gas-phase reaction MoCl5 + Si(OH)(CH3)(OSiH3)2 → Mo(OSi(CH3)(OSiH3)2)Cl4 + HCl, second reactant: a molecular model of a silanol beside a methyl; surface modeled: a low-k organosilicate by ωB97X-D3(BJ) -> ΔSr(T = 298 K, P = 1 bar) -64.2 J/(mol K), zero-point vibrational energy contribution to the heat of reaction -6.9 kJ/mol
monoclinic HfO2(010) sandwiched between TiN(001) electrodes, O atom (bonded to 3 Hf at 2.06 to 2.18 Å; 4.4 Å into the monoclinic HfO2(010) from the electrode's outer plane) in a stack by r2SCAN ΔSCF (remark: atoms' shifts narrowly missed their lab check; one small model of the interface; the stack has a lower, rebuilt form; the shift's zero is unsure by a few tenths of an eV) -> O 1s core-level shift with respect to the mean binding energy 3–5.5 Å from the metal in m-HfO2(010) 0.33 eV
β-Si3N4(0001) with surface densities of 6.0 NH2/nm² and 6.0 NH/nm², etch step (*N)2(*NH)SiF + ClF3(g) → (*N)2SiF2 + *NH(ClF2) (ClF3 breaking the Si-N back bond (to *NH)), 1.50 nm² cell by RPBE//r2SCAN+rVV10 (remark: not checked against measurements) -> energy of the product relative to the separated reactants 3.44 eV
gas-phase reaction Si(CH3)3(N(C(CH3)(NCH3))(CH3)) → Si(CH3)3(N(C(CH3)(N))(CH3)) + CH3 by ωB97M-V//PBE0-D3(BJ) -> 298 K enthalpy of reaction 322.2 kJ/mol
gas-phase reaction MoHCl3(thf)2 → MoCl2(thf)2 + HCl, thf: tetrahydrofuran by ωB97M(2)//PBE0-D3(BJ) (remark: not checked against measurements; the products need a change of spin) -> enthalpy of activation at 298 K (one step) 191.1 kJ/mol
amorphous GaZnO_x (Ga/Zn = 5/1), Zn atom (bonded to 4 O; 2.85 Å from the defect) at an O vacancy (charge +2; the missing O was bonded to 3 Ga and 1 Zn; nearest metals Ga at 2.1 Å, Ga at 2.3 Å, Ga at 2.8 Å, Zn at 2.9 Å and Ga at 3.1 Å) by HSE06 on r2SCAN geometries (remark: such values missed their lab check; a learned potential made the glass; includes a lasting rearrangement of the glass) -> ⁶⁷Zn NQCC (C_Q) 24.8 MHz
electron attachment to an isolated W(CF3)Cl5 molecule with dissociation into neutral WCl5 and the CF3⁻ anion by r2SCAN-D4//ωB97X-D3(BJ) (remark: not checked against measurements) -> thermochemical threshold at 0 K -0.50 eV
Sc substituting for Ga paired with O substituting for N at the 180° domain wall on (21-30) in wurtzite GaN, an IDB* with a kink every 2½ cells, whose step moves those kinks, charge +1, defect at (0.333, 0.667, 0) and (-0.333, 0.333, 0) of the non-polar parent's cell, one defect per 87 Å² of wall by r2SCAN on r2SCAN+rVV10 geometries (remark: not checked against measurements) -> intrinsic domain-wall motion barrier (no defect) for the same wall area 1.135 eV
rock-salt MgO, substitutional P on the O site (PO), in its lowest form at each charge by DFT (r2SCAN) (remark: not checked against measurements) -> relaxation volume for q = -1, EF at the VBM 24.8 Å³, relaxation volume of the defect with charge -1, electron chemical potential at the CBM 15.0 Å³, formation energy shift per percent of tensile biaxial (001) strain, q = -1, at EF = EV -358 meV/%, rate of change of formation energy with axial tensile strain, stress applied along [110] only, charge -1, electron chemical potential at the valence band maximum -170 meV/%
InGaZnO4 quenched into the amorphous state at 270 K ps⁻¹, O atom (bonded to 2 In and 2 Zn at 1.90 to 2.28 Å) (the lower in coupling of 2 such), defect-free, quenched sample 6 by DFT (r2SCAN) (remark: such values missed their lab check; a learned potential made the glass) -> oxygen-17 quadrupolar coupling C_Q -3.85 MHz, asymmetry ηQ of the quadrupole coupling tensor 0.27
gas-phase dissociative ionization e⁻ + Ir(chd) → Ir⁺ + chd + 2 e⁻, chd: 1,3-cyclohexadiene by ωB97M-V//ωB97X-D3(BJ) (remark: not checked against measurements; includes a large, rough spin-orbit shift; a ground state's spin is unsure) -> thermochemical threshold at 0 K 10.94 eV
reaction WHF(g) + e⁻ → WF⁻(g) + H(g) by ωB97M-V//ωB97X-D3(BJ) (remark: not checked against measurements) -> thermochemical threshold at 0 K 1.77 eV
wurtzite Al0.75Sc0.25N doped with 8.33% Y on the cation sites, (0001) film at -1% biaxial strain, one quasi-random Al32Sc12Y4N48 cell by DFT (r2SCAN) (remark: the same calculation in r2SCAN+rVV10 missed its lab check) -> ε∞ perpendicular to c 5.01, ε∞ parallel to c 5.18
amorphous In2O3, In atom (bonded to 5 O; to 6 O without the defect; 2.14 Å from the defect) at an O vacancy (charge 0; the missing O was bonded to 4 In; nearest metals In at 1.6 Å, In at 2.1 Å, In at 2.1 Å and In at 2.7 Å) by DFT (r2SCAN) (remark: not checked against measurements; a learned potential made the glass; it may ionize in a larger cell; with the core hole its sign may differ) -> initial-state In 1s binding energy relative to the average for indium in the defect-free film 0.15 eV, initial-state In 1s core-level binding energy shift relative to the same atom in the defect-free structure 0.33 eV
wurtzite GaN with B on 16.7% of the cation sites, (0001) film at -1% biaxial strain, one quasi-random Ga40B8N48 cell by DFT (r2SCAN) (remark: not checked against measurements) -> basal-plane static dielectric constant at fixed strain 9.64, static dielectric tensor component ε33 at fixed strain 11.58
gaseous AsCl2(NCO) by PBE0-D3(BJ) -> As-Cl bond length (central atom to ligand) 2.182 Å, As-N bond length (central atom to ligand) 1.831 Å, partial charge on the central As from IAO population analysis 0.93 e, q(As) of the central atom from Bader analysis 1.51 e
2D SnSe (monolayer, SnS prototype), at +2% strain along the zigzag axis with the other axis held, relaxed from a polar start by HSE06 on r2SCAN+rVV10 geometries (remark: not checked against measurements) -> computed band gap 1.7 eV
amorphous In-Ga-Zn-O (In:Ga:Zn = 4:1:1), O atom (bonded to 3 In and 1 Zn; 2.86 Å from the defect) at an O vacancy holding one H (charge -1; as H on metal; the missing O was bonded to 2 In and 1 Ga; nearest metals In at 1.7 Å, In at 1.8 Å, In at 2.1 Å, In at 3.0 Å and In at 3.6 Å) by LAK on r2SCAN geometries (remark: such values missed their lab check; a learned potential made the glass; it may ionize in a larger cell; metals trap two of the electrons, and in HSE06 such forms are almost never as stable as charge +1) -> oxygen-17 quadrupolar coupling C_Q 2.84 MHz
bare Si(100) p(2×2) surface with tilted dimers, surface Si atom (bonded to 3 Si, and to Ga of the adsorbate; 0.2 Å below the adsorbate-free surface's top heavy atom) beside reacted GaMe3 (split into C2H6Ga (on Si) and CH3 (on Si)), coverage 0.85 per nm² by r2SCAN on r2SCAN+rVV10 geometries (remark: other products may be lower) -> Bader charge on Si in the ground state 0.05 e, QTAIM charge of Si in the presence of the core hole, including the hole's charge -1.27 e
gaseous IrCp(CO)(N2), name: carbonyl(cyclopentadienyl)(dinitrogen)iridium by ωB97M-V without VV10//ωB97X-D3(BJ) (remark: not checked against measurements) -> mean static electronic polarizability volume α′ 17.9 Å³
NH-covered Al/Ni-terminated NiAl(110), 0.94 nm² cell by RPBE//rev-vdW-DF2 (remark: not checked against measurements; lies above a mixture of thinner and denser layers in rev-vdW-DF2) -> average formation energy per adsorbate at a coverage of 4.3 nm⁻², relative to gas-phase NH3 and H2 0.14 eV
LiTaO3 [R3c, No. 161], LiNbO3-type structure, in tension along [10-10], other stresses relaxed by RPBE -> true stress at 6.9% tensile strain 6.83 GPa, true stress at 7.5% tensile strain 6.55 GPa, true stress at 10% tensile strain 5.66 GPa
monoclinic ZrO2 [P21/c], Cl on O's site, charge +2, spin 1/2, on the O site with 3 Zr at a mean 2.09 Å, about C1 symmetry, nucleus: Zr with 6 O at 2.03 to 2.20 Å and 1 Cl at 2.48 Å, 4.2 Å from the atom with the most spin by r2SCAN on HSE06 geometries (remark: this charge is never the stable one) -> quadrupolar coupling constant of ⁹¹Zr -29.6 MHz, Voronoi spin population of the atom -0.001 electrons
gas-phase dissociation InMe2I⁺ → InMeI⁺ + CH3 by ωB97M-V//ωB97X-D3(BJ) (remark: not checked against measurements) -> fragmentation energy at 0 K 0.87 eV